[DFT (r2SCAN)] LaAs3 (space group C2/m): single-crystal elastic constant C46 = -6.9 GPa
[DFT (r2SCAN)] MgIr3In2 (space group P4/mmm, #123): single-crystal elastic constant C11 = 267 GPa, single-crystal elastic constant C12 = 145 GPa, single-crystal elastic constant C13 = 144 GPa, single-crystal elastic constant C33 = 280 GPa, single-crystal elastic constant C44 = 109 GPa, single-crystal elastic constant C66 = 111 GPa